First-principles data

SrPd$_2$SiSb [I4mm, tetragonal] by DFT-PBEsol => density of states within about 0.2 eV of the Fermi energy 0.496 states/eV per atom, polycrystalline shear modulus in the Voigt-Reuss-Hill approximation 34.37 GPa, E$_{Hill}$ 91.58 GPa, c$_{11}$ 151.1 GPa, c$_{12}$ 46.41 GPa, c$_{13}$ 72.57 GPa
Al$_5$P$_3$AsSb [R3m, rhombohedral] by DFT-PBEsol => volume 22.5 A^3/atom